Q: What does optB86b-vdW on r2SCAN geometries give for vacancy-mediated migration of Zn in cubic CoSi2 in Fm-3m, no. 225 (occupying the Si lattice site, associated with a missing Si atom) (remark: not checked against measurements; a structure wasn't relaxed in its final electronic state; an upper bound; activation energies built on it missed their lab check)?
A: The E_m (3D) is 1.37 eV and the E_saddle,max (solute hops) − E_min (solute–vacancy pair) is 0.88 eV.